- β-ZrF4(100) slab with one ZrF4 unit added, reaction Zr(OCH3)2* + F* + CH3OH(g) → Zr(OCH3)3* + HF(g) at the added Zr atom (originally bonded to 6 F), 1.54 nm² slab cell: ωB97M-V//r²SCAN+rVV10 (remark: not checked against measurements) energy change on ligand uptake 0.09 eV
- fluorinated (-111)-oriented slab of monoclinic HfO2 with 18.3 × 10¹⁴ fluorine atoms per cm², reaction Hf* + DME(g) → Hf(DME)* (DME = 1,2-dimethoxyethane) at a top Hf atom (originally bonded to 6 F; already out on the surface, 6.3 Å from its lattice site), reconstructed surface, 1.31 nm² cell: RPBE//r²SCAN+rVV10 (remark: not checked against measurements; includes a rearrangement of the surface; the surface has many rebuilt forms, and lower ones may exist; the surface is metastable, as it has a lower form) energy change on ligand uptake -0.21 eV
- GaF3(01-12), fivefold site, reaction Ga(Me2amd)2* + F* + H(Me2amd)(g) → Ga(Me2amd)3* + HF(g) (Me2amd = N,N'-dimethylacetamidinate) at a top Ga atom (originally bonded to 5 F), 2.01 nm² slab cell: RPBE//r²SCAN+rVV10 (remark: not checked against measurements; a state may be metastable) energy change on ligand uptake 1.69 eV
- α-AlF3(11-20) slab, reaction AlBr2* + F* + HBr(g) → AlBr3* + HF(g) at a top Al atom (originally bonded to 5 F), 1.39 nm² slab cell: ωB97M-V//r²SCAN+rVV10 (remark: not checked against measurements; a state may be metastable) energy change on ligand uptake 0.58 eV
- β-ZrF4(100) slab with one ZrF4 unit added, reaction Zr(CF3COO)2* + F* + CF3COOH(g) → Zr(CF3COO)3* + HF(g) at the added Zr atom (originally bonded to 6 F), 1.54 nm² slab cell: rev-vdW-DF2//r²SCAN+rVV10 (remark: not checked against measurements) energy change on ligand uptake -0.04 eV
- clean In2O3(111) surface of the bixbyite phase, reaction InCl3(CO)* + CO(g) → InCl3(CO)2* at a top In atom (originally bonded to 5 O), 1.78 nm² slab cell: r²SCAN+rVV10 (remark: not checked against measurements; a state may be metastable) energy change on ligand uptake -0.49 eV
- CoCl2(10-14) with one added CoCl2 unit, reaction Co(PEt3)* + PEt3(g) → Co(PEt3)2* at the added Co atom (originally bonded to 4 Cl), 1.49 nm² cell: rev-vdW-DF2//r²SCAN+rVV10 (remark: not checked against measurements; another spin state is close in energy) energy change on ligand uptake -1.25 eV
- ScF3(100) at its fivefold site, reaction Sc* + F* + CH3SH(g) → Sc(SCH3)* + HF(g) at a top Sc atom (originally bonded to 5 F), 1.62 nm² cell: RPBE//r²SCAN+rVV10 (remark: not checked against measurements; includes a rearrangement of the surface) energy change on ligand uptake 0.96 eV
- MgF2(110) facet, reaction Mg* + F* + CH3COOH(g) → Mg(CH3COO)* + HF(g) at a top Mg atom (originally bonded to 5 F), 1.58 nm² slab cell: r²SCAN+rVV10 (remark: not checked against measurements) energy change on ligand uptake -0.46 eV
- GaN(0001) with 0.75 ML Cl (relative to top-layer Ga), reaction Ga(NMe2)* + Cl* + HNMe2(g) → Ga(NMe2)2* + HCl(g) at a top Ga atom (originally bonded to 3 N and 2 Cl), 1.05 nm² slab cell: RPBE//r²SCAN+rVV10 (remark: not checked against measurements; a state may be metastable; the polar slab has an unscreened field) energy change on ligand uptake 2.27 eV
- fluorinated alpha-Al2O3(0001), 10.2 F/nm², reaction Al(OiPr)* + F* + iPrOH(g) → Al(OiPr)2* + HF(g) at a top Al atom (originally bonded to 3 F and 3 O), reconstructed surface, 1.37 nm² cell: RPBE//r²SCAN+rVV10 (remark: not checked against measurements; the surface has many rebuilt forms, and lower ones may exist) energy change on ligand uptake 0.38 eV
- bare (01-12) facet of Cr2O3, reaction Cr(CH3COO)2* + CH3COOH(g) → Cr(CH3COO)3* + H* (on O) at a top Cr atom (originally bonded to 5 O), 1.32 nm² slab cell: ωB97M-V//r²SCAN+rVV10 (remark: not checked against measurements; a state may be metastable; the last uptake includes an O atom's return to its site) energy change on ligand uptake -2.63 eV